{"compound": "rhombohedral CsNa2RhCl6", "space_group": "R-3, no. 148", "method": "DFT-PBEsol", "lowest Γ-point phonon frequency excluding acoustic modes (imaginary reported as negative) [cm-1]": 38.59, "mean electronic dielectric constant ε∞": 2.813, "mean long-wavelength refractive index": 1.677, "optical anisotropy Δn (ne − no)": -0.092}
{"compound": "LaYInZn", "space_group": "F-43m", "method": "DFT-HSE06", "calculated band gap [eV]": 0.00}